the RhBi2(010) surface in P2_1/c, No. 14 (13.6 Å thick) was studied in DFT-HSE06, where its density of electronic states g(E) within roughly 0.2 eV on either side of the Fermi level equals 0.322 states/eV per atom.
the W5Ag3(100) surface in Immm, No. 71 (8.3 Å thick) was studied in DFT (LDA), where its density of electronic states g(E) within roughly 0.2 eV on either side of the Fermi level equals 0.840 states/eV per atom.
The (110) surface of MoIr2Al in P4/mmm (6.0 Å film) was studied in rev-vdW-DF2, where its density of electronic states g(E) within roughly 0.2 eV on either side of the Fermi level equals 0.961 states/eV per atom.
the La5RuSn2(010) surface in Pbam, No. 55 (6.2 Å thick) was studied in DFT-HSE06, where its density of electronic states g(E) within roughly 0.2 eV on either side of the Fermi level equals 0.720 states/eV per atom.